crystal & symmetry & system & method & workfunction [eV] \\
\hline
Rb$_2$TiF$_5$ (010) & Immm, #71 & slab thickness = 6.3 Å & DFT (PBEsol) & 2.79 \\